DFT results

Calculations on V3Mn4Si (R-3m, no. 166) with r²SCAN yield a nearest neighbours (V–Mn) of 2.53 Å and a nearest neighbours (Mn–Si) of 2.58 Å.
Calculations on Mg3AuZn2 (P4/mmm, no. 123) with r²SCAN yield a nearest neighbours (Mg–Au) of 2.81 Å and a nearest neighbours (Mg–Zn) of 2.83 Å.
Calculations on Sr2PtZn2 (C2/m, no. 12) with r²SCAN yield a nearest neighbours (Pt–Zn) of 2.55 Å and a nearest neighbours (Sr–Pt) of 3.15 Å.
Calculations on CaLa2TiO6 (R-3, no. 148) with r²SCAN yield a nearest neighbours (Ti–O) of 1.97 Å, a nearest neighbours (Ca–O) of 2.28 Å and a nearest neighbours (La–O) of 2.37 Å.
With r2SCAN+rVV10, we obtain for Rb4US5 (I4/m, no. 87) a nearest neighbours (U–S) of 2.54 Å and a nearest neighbours (Rb–S) of 3.24 Å.
With r²SCAN, we obtain for Zr2Rh2BiSb (Pm, no. 6) a nearest neighbours (Zr–Rh) of 2.68 Å, a nearest neighbours (Rh–Sb) of 2.71 Å and a nearest neighbours (Rh–Bi) of 2.75 Å.
Calculations on MgAg4Al2 (I4/mmm) with r²SCAN yield a nearest neighbours (Ag–Al) of 2.74 Å and a nearest neighbours (Mg–Ag) of 2.74 Å.
Calculations on TlSb2Cl7 (P-1, no. 2) with r2SCAN+rVV10 yield a nearest neighbours (Sb–Cl) of 2.43 Å and a nearest neighbours (Tl–Cl) of 3.20 Å.
With r2SCAN+U+rVV10, we obtain for CsMgMn2I8 (R-3, no. 148) a nearest neighbours (Mn–I) of 2.67 Å, a nearest neighbours (Mg–I) of 2.91 Å and a nearest neighbours (Cs–I) of 4.12 Å.
Calculations on Sr4Ga2Si5 (P2/m, no. 10) with r²SCAN yield a nearest neighbours (Si–Si) of 2.38 Å, a nearest neighbours (Ga–Ga) of 2.41 Å and a nearest neighbours (Sr–Si) of 3.17 Å.
With r²SCAN, we obtain for LaTiCo (P4/nmm) a nearest neighbours (Ti–Co) of 2.47 Å and a nearest neighbours (La–Co) of 2.66 Å.
With r2SCAN+U, we obtain for Na5PuO5 (C2/m, no. 12) a nearest neighbours (Pu–O) of 2.10 Å and a nearest neighbours (Na–O) of 2.24 Å.